DFT (LDA) predicts that Ta2TiC3 (P-3m1) has a density of states within about 0.4 eV of the Fermi level of 0.319 states/eV per atom.